| formula | space group | method | result |
|---|---|---|---|
| Li2WO3(TeO3) | R3, no. 146 | r²SCAN+rVV10 | net spin moment 0.00 μB/atom |
| AgCuHgI2Br2 | C2, no. 5 | DD-r²SCANH with spin-orbit coupling | excess of the smallest direct bandgap over the fundamental bandgap at the DD-r2SCANH level 0.00 eV |
| Re2O5 | Cmmm, no. 65 | r²SCAN | formation energy from the elements -1.63 eV atom⁻¹ |
| TmPt2B | P6222 | r²SCAN, quasi-harmonic to first order | α_V/3 at room temperature (r2SCAN) 7.4 ×10⁻⁶ K⁻¹; mean linear CTE (300–1000 K, r2SCAN) 8.1 ×10⁻⁶ K⁻¹; Grüneisen γ (300 K, r²SCAN) 1.72; r2SCAN thermal pressure coefficient at room temperature 3.94 MPa/K |